DFT results

trigonal NiCo2 (space group P-3m1, No. 164), (0001) face, film 12.0 angstroms in thickness | GGA-PBEsol | mean distance to the nearest neighbour: 2.425 Å | distance between the film's outermost nuclei: 9.983 Å | shortest distance between two atoms: 2.417 Å
monoclinic InAl2AsBi2 (space group Cm, No. 8), (010) face, film 4.5 angstroms in thickness | r²SCAN | mean distance to the nearest neighbour: 2.554 Å | distance between the film's outermost nuclei: 3.144 Å | shortest distance between two atoms: 2.393 Å
cubic cobalt monogermanide, (001) face, film 6.8 angstroms in thickness | GGA-PBEsol | mean distance to the nearest neighbour: 2.335 Å | distance between the film's outermost nuclei: 5.438 Å | shortest distance between two atoms: 2.299 Å
wurtzite indium(III) nitride, (11-20) face, film 7.2 angstroms in thickness | GGA-PBE | mean distance to the nearest neighbour: 2.123 Å | distance between the film's outermost nuclei: 5.464 Å | shortest distance between two atoms: 2.085 Å
CoNiGeSi (space group Pmc21), (010) surface, 17.8 Å film | GGA-PBE | mean distance to the nearest neighbour: 2.295 Å | distance between the film's outermost nuclei: 16.37 Å | shortest distance between two atoms: 2.240 Å
LiSi2N3 (space group Cmc21), (110) surface, 9.1 Å film | DFT-LDA | mean distance to the nearest neighbour: 1.731 Å | distance between the film's outermost nuclei: 7.741 Å | shortest distance between two atoms: 1.635 Å
NiPdSi2, (010) surface slab, thickness: approx. 12 Å, indexing: ordered cell, substitution: Ir for outermost Pd | GGA-PBEsol | mean distance to the nearest neighbour: 2.303 Å | height between the outermost atoms: 10.49 Å | distance from a replaced site to the nearest atom of the rest of the film: 2.302 Å
Hg2Zn3S4Se (space group Imm2), (010) surface, 4.0 Å film | GGA-PBEsol | mean distance to the nearest neighbour: 2.306 Å | distance between the film's outermost nuclei: 4.620 Å | shortest distance between two atoms: 2.233 Å
rhombohedral Zn3S2Se (space group R3m, No. 160), (11-20) face, film 5.8 angstroms in thickness | GGA-PBEsol | mean distance to the nearest neighbour: 2.290 Å | distance between the film's outermost nuclei: 4.317 Å | shortest distance between two atoms: 2.237 Å
InGa2Sb3 (space group Cm), (010) surface, 6.7 Å film | r²SCAN | mean distance to the nearest neighbour: 2.685 Å | distance between the film's outermost nuclei: 5.126 Å | shortest distance between two atoms: 2.651 Å
HfPtGe2 (space group Pmn21), (100) surface, 3.8 Å film | GGA-PBEsol | mean distance to the nearest neighbour: 2.530 Å | distance between the film's outermost nuclei: 2.249 Å | shortest distance between two atoms: 2.464 Å
FeNiB2 (space group Pmn21), (010) surface, 15.2 Å film | DFT-LDA (remark: doubtful) | mean distance to the nearest neighbour: 1.933 Å | distance between the film's outermost nuclei: 14.03 Å | shortest distance between two atoms: 1.798 Å